compound & symmetry & method & remark & result \\
\hline
trigonal Al$_{6}$NP$_{4}$As & P3m1 & GFN1-xTB (tight binding) & without LO-TO splitting & highest Γ-point phonon frequency 502 cm⁻¹ \\
Zr2WGe2Si4 & C222 & r2SCAN meta-GGA & - & theoretical density 7.247 g/cm^3; mean nearest-neighbor separation 2.640 Å; lattice parameter a 4.898 Å; lattice constant b 8.662 Å; unit-cell edge length c 6.739 Å; average Zr-site bond length (14 nearest neighbors) 2.949 Å \\